Within HISS, Co5Cu (P-6m2) is found to have a calculated Eg of 0.00 eV.

Within PBEsol, CdSiP2 (I-42d) is found to have a direction-averaged hole mass mh (harmonic mean) of 0.262 m₀. Experiment gives it a hole mass of 0.7 m_e (chalcopyrite).

Within r2SCAN0, K2LiScBr6 (I4/m) is found to have a calculated minimum vertical band gap of 5.609 eV.

Within r2SCAN+SOC, HfTiTa₂Si₄ (Pmmm) is found to have a formation energy per atom of -0.35 eV atom⁻¹.

Within HSE06, Y₃Tl (Pm-3m) is found to have a calculated Eg of 0.00 eV.

Within PET-OMat-S (machine-learned potential), Mg₂AsN₃ (Cmc2₁) (remark: without LO-TO splitting) is found to have an ω_max(Γ) of 799 cm^-1.

Within rMS-RPBEl, CB4Cl6O (R3m) (+4.5% shear strain between [0001] and [11-20]) (remark: doubtful) is found to have a direction-averaged hole mass mh (harmonic mean) of 4.730 m₀.

Mn₂CoN (P-6m2) (on the lattice of Mn2IrN) was studied in PBEsol, where its calculated Eg equals 0.00 eV.